Simulation summary

MgZnSe2 (space group P-6m2) was studied in LDA, where its cell volume per atom equals 23 Å³ per atom.